Computed values

At the r2SCAN+rVV10 with HSE06 band edges level, a film of Ta(110) on PbClF(001) (remark: this method failed a lab check: a barrier's change between two metals on one substrate) shows a hole barrier of 3.75 eV.